formula  space group  functional  result
CdI2-type zirconium diselenide  -  r2SCAN+rVV10  rate of change of the band gap with pressure -183 meV/GPa; calculated dE_g/d ln V 5.28 eV; calculated a_V (lowest direct gap) 3.68 eV; B 28.9 GPa
orthorhombic AuGdBaSe3  Cmcm  r2SCAN+rVV10  rate of change of the band gap with pressure -22.0 meV/GPa; calculated dE_g/d ln V 1.15 eV; calculated a_V (lowest direct gap) -1.03 eV; volume scaling exponent of the magnetic moment 0.01; B 52.4 GPa
tetragonal Zn2Na2O3  P43212  r2SCAN  rate of change of the band gap with pressure 23.2 meV/GPa; calculated dE_g/d ln V -2.02 eV; calculated a_V (lowest direct gap) -2.03 eV; B 86.9 GPa
NbS2Br2  C2/m  r2SCAN+rVV10  rate of change of the band gap with pressure -50.8 meV/GPa; calculated dE_g/d ln V 1.10 eV; calculated a_V (lowest direct gap) 1.00 eV; B 21.6 GPa
orthorhombic CuInO5P  Pnma  r2SCAN  rate of change of the band gap with pressure 6.0 meV/GPa; calculated dE_g/d ln V -0.86 eV; calculated a_V (lowest direct gap) -0.88 eV; volume scaling exponent of the magnetic moment 0.00; B 142 GPa
tetragonal CuEuTeF  P4/nmm  r2SCAN  rate of change of the band gap with pressure -39.8 meV/GPa; calculated dE_g/d ln V 2.30 eV; calculated a_V (lowest direct gap) 2.38 eV; volume scaling exponent of the magnetic moment 0.02; B 57.7 GPa
Co3CrO8  Cc  r2SCAN+U  rate of change of the band gap with pressure -3.2 meV/GPa; calculated dE_g/d ln V 0.50 eV; calculated a_V (lowest direct gap) 0.22 eV; volume scaling exponent of the magnetic moment 0.92; B 159 GPa
tetragonal cadmium diphosphide (CdP2)  I4122  r2SCAN  rate of change of the band gap with pressure 16.2 meV/GPa; calculated dE_g/d ln V -0.84 eV; calculated a_V (lowest direct gap) -1.59 eV; B 51.8 GPa